First-principles data

Pb2Sn2S3Se (#8) by DFT (PBEsol) => lowest zone-centre optic mode frequency (negative when imaginary) 34.06 cm^-1